Compound; Space group; Case; Method; Remark; Result
YSbS3; P21/m; (010) surface, 8.1 Å film; HISS; -; theoretical lowest direct bandgap 2.710 eV
La₂YScO₆(010) surface; P2₁/c; 11.8 Å film; DFT-HSE06; -; VBM depth below vacuum 6.27 eV
WMoC(100) surface; Pca2₁; 6.0 Å film; DFT-r2SCAN; -; electron work function 4.24 eV
InSn₂Sb(110) surface; I-42d; 9.3 Å film; DFT-PBEsol; -; electronic DOS in a window of about ±0.2 eV centered on the Fermi energy 0.230 states/eV per atom
V₃W₅(110) surface; P4/mmm; 6.5 Å film; HISS; doubtful: it includes the strain energy of another functional's geometry; surface energy γ 3.84 J m-2
Ba₄SbBiO(100) surface; I4mm; 10.4 Å film; DFT-PBEsol; -; electron affinity χ 1.85 eV
Be₂Zn₃SSe₄; I-4m2; P incorporated on the S sublattice (P(S)), 1 in 5; SevenNet-0 (machine-learned potential); -; substitution energy E_sub 1.44 eV
Ta₉Ni₂S₆; P-62m; -; DFT-HSE06; -; electronic DOS in a window of about ±0.4 eV centered on the Fermi energy 0.297 states/eV per atom
ordered Hf₀.₅Zr₁.₅Pd; P4mm; -; DFT-PBEsol; -; cell volume per atom 19.2 Å³/atom
In₄GaAl₂As₇; R3m; neutral Al vacancy (V(Al)) (site 2 of 2), 42-atom cell; B3PW91; doubtful; "total spin magnetic moment of the cell 0.500 μB; maximum spin magnetic moment on a single atom 0.089 μB"
Ba₂Al(010) surface; C2/m; 4.5 Å film; DFT-r2SCAN; -; theoretical E_gap 0.00 eV
NbIrCu₄; F-43m; Zn incorporated on the Cu sublattice (Zn(Cu)), 1 in 16; DFT-r2SCAN; -; electronic DOS in a window of about ±0.4 eV centered on the Fermi energy 0.367 states/eV per atom
TaCoNi(100) surface; I4mm; 7.8 Å film; MVS; doubtful; electron work function 4.07 eV
ZrCuIn; F-43m; -; DFT-r2SCAN; -; "length of lattice vector a 6.204 Å; crystallographic density D_x 7.498 g cm⁻³; average distance from each atom to its closest neighbor 2.687 Å; average distance from Cu to its 8 nearest neighbors 2.687 Å"
B2 IrAl; -; -; PBEsol+SOC; -; electronic DOS in a window of about ±0.4 eV centered on the Fermi energy 0.355 states/eV per atom
Y3Au4Ga2; C2/m; (010) surface, 9.0 Å film; MACE-MPA-0 (machine-learned potential); -; surface energy γ 1.06 J m-2
Mg₃Hf₂TiN₆; C2/m; -; HSEsol; doubtful; effective mass of electrons 0.41 m_0
Ga₃B₂P₃Sb₂(11-20) surface; R3m; 5.6 Å film; vdW-DF2; -; electron affinity χ 4.86 eV
Ga₃NAsSb(100) surface; Imm2; 5.6 Å film; r2SCAN+SOC; -; VBM depth below vacuum 4.68 eV
NaAg3S2; Fd-3m; neutral Ag vacancy, 24-atom cell, from the pure elements; DFT-r2SCAN; -; defect formation enthalpy ΔH_f 0.84 eV
Ba₂HgSb₂(100) surface; Cmc2₁; 4.9 Å film; DFT-HSE06; -; VBM depth below vacuum 3.03 eV
TiIrP; P31m; C incorporated on the P sublattice (C(P)) (9-fold site), 1 in 9; DFT-PBEsol; -; substitution energy E_sub 3.10 eV
HfCuAl₂; P4/mmm; Zr incorporated on the Hf sublattice (Zr(Hf)), 1 in 8; DFT-HSE06; -; electronic DOS in a window of about ±0.4 eV centered on the Fermi energy 0.284 states/eV per atom
CsAsH₂(010) surface; Cm; 14.8 Å film; DFT-HSE06; -; theoretical lowest direct bandgap 2.608 eV